CsPt2Se3 (R-3m), in the unit cell of CsPt2S3; BLYP (remark: doubtful); harmonic mean of the directional hole effective masses 1.359 m0
Sn5Ge3O8 (Imm2), +2.25% biaxial strain in (001), no Poisson relaxation; r2SCAN+rVV10; total energy per atom referenced to zero strain 10.74 meV atom⁻¹; average in-plane stress (σxx + σyy)/2 (tensile > 0) 4.558 GPa
Cu2SiP2 (Pmmm), at 20 GPa; r²SCAN; lattice parameter a 2.726 angstrom; cell length b 3.938 angstrom; lattice parameter c 5.909 angstrom; crystal density 5.684 g/cm^3; average nearest-neighbor distance 2.292 angstrom; shortest Cu–neighbor distance in the first coordination shell 2.261 angstrom
wurtzite-stannite Ag2ZnSnS4; r²SCAN; Debye temperature from elastic constants 227.0 K
WMo2S6 (P3m1), +2% uniaxial strain along [11-20]; PBE+D3(BJ); calculated minimum vertical band gap 1.481 eV
BiSb3Se6 (R3m); PBE+D3(BJ); lattice parameter a 4.054 angstrom; lattice parameter c 56.28 angstrom; crystal density 6.516 g/cm^3; average nearest-neighbor distance 2.850 angstrom; shortest Sb–neighbor distance in the first coordination shell 2.804 angstrom; maximum first-shell Sb–neighbour separation r_max 2.982 angstrom
TaP (I4_1md); r²SCAN; volume per atom 15.8 Å^3/atom
BiSb3Te6 (R3m), +1% biaxial strain in the (0001) plane; PBE+D3(BJ); lattice parameter a 4.344 angstrom; lattice parameter c 59.23 angstrom; crystal density 6.896 g/cm^3; average nearest-neighbor distance 3.058 angstrom; shortest Bi–neighbor distance in the first coordination shell 3.068 angstrom; maximum first-shell Bi–neighbour separation r_max 3.238 angstrom
BaAl2TiO6 (P4/mmm); GGA-PBEsol; volume per atom 10.2 Å^3/atom
SiO2 (Fd-3m); GGA-PBE; low-frequency dielectric constant 3.8; vs experiment: SiO2 (amorphous): static permittivity = 3.9 (298 K)
Eu2FeC4 (Ibam); PBE+U; volume per atom 15.4 Å^3/atom
CsCl-type LiAu; r²SCAN; volume per atom 15.0 Å^3/atom
VMo2N3 (P-6m2), +2.4% biaxial strain in the (11-20) plane, other dimensions held; GGA-PBEsol; DOS near EF (about ±0.4 eV) 0.520 states/eV per atom; total energy per atom referenced to zero strain 29.23 meV atom⁻¹; average in-plane stress (σxx + σyy)/2 (tensile > 0) 20.14 GPa
SnSi5 (Imm2), biaxial ε∥ = -3%, (001) plane; vdW-DF-cx (remark: without LO-TO splitting); highest phonon wavenumber at q = 0 (without LO–TO splitting) 515 1/cm
MnCoNiGe (F-43m); DFT-LDA; calculated VBM–CBM gap 0.00 eV
wurtzite InSb (P6_3mc), biaxial ε∥ = -0.5%, (0001) plane; DFT-LDA; total energy per atom referenced to zero strain 0.520 meV atom⁻¹; average in-plane stress (σxx + σyy)/2 (tensile > 0) -0.500 GPa